Computed values

Nb5Mn (Cmmm); HSE06; lowest optical phonon at the zone centre (negative if imaginary): 120.5 cm⁻¹
GeCu2O4 (Fddd), -1% biaxial strain in the (110) plane; PBEsol (remark: doubtful: it relaxed to a cell whose proportions differ from the given one's by over 8%); lowest optical phonon at the zone centre (negative if imaginary): 95.94 cm⁻¹
ZrNbAs (No. 139), (001) plane strained biaxially by -1.6%; HISS; lowest optical phonon at the zone centre (negative if imaginary): 121.0 cm⁻¹
Zn2Ge2P2SbAs (P1); PBEsol; lowest optical phonon at the zone centre (negative if imaginary): 68.10 cm⁻¹
ZrSi3C4 (No. 160); MACE-MPA-0 (machine-learned potential); lowest optical phonon at the zone centre (negative if imaginary): 31.48 cm⁻¹
zinc-blende Si0.5Ge0.5 (No. 216), uniaxial [110] strain of +2.25%; PBEsol; lowest optical phonon at the zone centre (negative if imaginary): 396.1 cm⁻¹; mean lattice thermal conductivity at 300 K: 104.4 W/(m K); mean lattice thermal conductivity at 300 K with a single isotope of each element: 145.4 W/(m K)
ZrPtPdZn (No. 44), with the lattice vectors of ZrPtNiZn; r²SCAN; lowest optical phonon at the zone centre (negative if imaginary): 108.8 cm⁻¹
ordered Ba0.2Ca0.8Te (No. 12), (001) plane strained biaxially by -1.5%; PBEsol; lowest optical phonon at the zone centre (negative if imaginary): 54.76 cm⁻¹; mean electronic relative permittivity: 6.920; long-wavelength refractive index (mean over directions): 2.631
MgScSe2 (No. 123); PBEsol; lowest optical phonon at the zone centre (negative if imaginary): 76.82 cm⁻¹
LaIrZn (No. 187), uniaxial [1-100] strain of +1.6%; PET-MAD-S 1.6 (machine-learned potential); lowest optical phonon at the zone centre (negative if imaginary): 55.66 cm⁻¹
V3Mo5 (P4/mmm), at 16 GPa; PBEsol; lowest optical phonon at the zone centre (negative if imaginary): 76.58 cm⁻¹
SrAu2InSn (No. 44); PBEsol; lowest optical phonon at the zone centre (negative if imaginary): 32.74 cm⁻¹
ordered PbSe0.5Te0.5 (No. 166), (0001) plane strained biaxially by -3%; GFN1-xTB (tight binding); lowest optical phonon at the zone centre (negative if imaginary): -64.60 cm⁻¹
PbMoSe4 (No. 88); PET-OMat-S (machine-learned potential); lowest optical phonon at the zone centre (negative if imaginary): 15.71 cm⁻¹
hafnium trisulfide (No. 11), uniaxial [010] strain of +1.5%; r2SCAN+D3(BJ); lowest optical phonon at the zone centre (negative if imaginary): 73.38 cm⁻¹
Ba2YS3 (No. 164); PBEsol; lowest optical phonon at the zone centre (negative if imaginary): 78.20 cm⁻¹; resistivity from phonons at 300 K (in the basal plane): 24.75 μΩ cm; resistivity from phonons at 300 K (along c): 80.41 μΩ cm; electron-phonon coupling constant λ: 0.235; electrons' mean free path at 300 K: 9.802 nm
InGaAl2N4 (C2/m), at 8 GPa; PBE0; lowest optical phonon at the zone centre (negative if imaginary): 160.2 cm⁻¹
Zn2SeTe (P3m1); Stillinger-Weber (force field); lowest optical phonon at the zone centre (negative if imaginary): 30.78 cm⁻¹
WMo3SSe7 (No. 156), at a pressure of 6 GPa; PET-OMAD-S+D3(BJ) (machine-learned potential); lowest optical phonon at the zone centre (negative if imaginary): 31.33 cm⁻¹
RbNaLiSb (No. 160); PET-OMat-S (machine-learned potential); lowest optical phonon at the zone centre (negative if imaginary): 50.62 cm⁻¹
CsMgBeI5 (No. 1); PBEsol; lowest optical phonon at the zone centre (negative if imaginary): 23.32 cm⁻¹; mean electronic relative permittivity: 3.609; long-wavelength refractive index (mean over directions): 1.900
Al2BP3 (No. 119); r²SCAN; lowest optical phonon at the zone centre (negative if imaginary): 135.7 cm⁻¹; mean lattice thermal conductivity at 300 K: 50.32 W/(m K); lattice thermal conductivity across the c axis at 300 K: 54.40 W/(m K); mean lattice thermal conductivity at 300 K with a single isotope of each element: 50.76 W/(m K)
TiV3 (Cmcm); PET-OMat-S (machine-learned potential); lowest optical phonon at the zone centre (negative if imaginary): 87.92 cm⁻¹
TiCrNiAl (No. 216), uniaxial [001] strain of -1.2%; MACE-MPA-0 (machine-learned potential); lowest optical phonon at the zone centre (negative if imaginary): 191.7 cm⁻¹
Hg2Mg2Se3Te (No. 115), (100) plane strained biaxially by +0.8%; PBEsol; lowest optical phonon at the zone centre (negative if imaginary): 16.69 cm⁻¹
Mg3Zn4S7 (R3m); r²SCAN; lowest optical phonon at the zone centre (negative if imaginary): 33.26 cm⁻¹; mean electronic relative permittivity: 4.667; long-wavelength refractive index (mean over directions): 2.160; birefringence (extraordinary less ordinary index): -0.037
ZrP2O6F2 (No. 164); rVV10; lowest optical phonon at the zone centre (negative if imaginary): 23.67 cm⁻¹
MgHg3ZnTe5 (No. 160), at a pressure of 3 GPa; PET-OMat-S (machine-learned potential); lowest optical phonon at the zone centre (negative if imaginary): 14.72 cm⁻¹
ZrTiNi2Cu2In2 (No. 115), with the lattice vectors of ZrTiPd2Cu2In2; PBEsol; lowest optical phonon at the zone centre (negative if imaginary): 26.09 cm⁻¹
VIr2Zn (No. 123); PBEsol; lowest optical phonon at the zone centre (negative if imaginary): 88.26 cm⁻¹
gahnite (zinc aluminate), uniaxial [111] strain of -2.25%; PBEsol; lowest optical phonon at the zone centre (negative if imaginary): 188.4 cm⁻¹; mean electronic relative permittivity: 3.473; long-wavelength refractive index (mean over directions): 1.864; birefringence (extraordinary less ordinary index): -0.017 [measured: unstrained ZnAl2O4 (gahnite, Fd-3m): refractive index = 1.82 (single crystal, at 589 nm)]
Mg2Cd3S3Te2 (No. 160); PET-OMat-S+D3(BJ) (machine-learned potential); lowest optical phonon at the zone centre (negative if imaginary): 21.30 cm⁻¹